First-principles data

Task: estimate the RPBE//rev-vdW-DF2 result for the reaction W((CH3)3CN)2(N(CH3)2)2(g) → W(s) + 2 CH3C(CH2)CH3(g) + 2 C2H2(g) + 5 H2(g) + 2 N2(g) (remark: this method missed its lab check, putting depositions too far uphill).
Answer: ΔE_el for the reaction 7.04 eV, free energy of reaction, ΔG_r, at 200 °C and a partial pressure of 1 bar for each gas -1.22 eV, free energy of reaction, ΔG_r, at 300 °C and a partial pressure of 1 bar for each gas -2.63 eV and free energy of reaction, ΔG_r, at 400 °C and a partial pressure of 1 bar for each gas -4.05 eV

Q: What does rev-vdW-DF2 give for the reaction Ti(CH3CH(CH3)O)4(g) + 2 Al(N(CH3)2)3(g) → TiAl(s) + AlH(N(CH3)2)2(g) + 4 CH3CHCH2(g) + 4 HCN(g) + 4 CO(g) + 23/2 H2(g) (remark: this method missed its lab check, putting depositions too far uphill)?
A: The ΔE_el for the reaction is 23.82 eV, the free energy of reaction, ΔG_r, at 200 °C and a partial pressure of 1 bar for each gas is 5.67 eV, the free energy of reaction, ΔG_r, at 300 °C and a partial pressure of 1 bar for each gas is 2.58 eV and the free energy of reaction, ΔG_r, at 400 °C and a partial pressure of 1 bar for each gas is -0.51 eV.